DFT results

formula, symmetry, system, functional, lattice constant a [Å], lattice constant c [Å], density [g/cm³], mean distance to the nearest neighbour [Å], shortest distance from Zn to its first shell of neighbours [Å], longest distance from Zn to its first shell of neighbours [Å]
MgZnO2, R-3m, +2.4% biaxial strain in the (0001) plane, DFT (PBEsol), 3.079, 14.40, 5.126, 2.137, 2.161, 2.161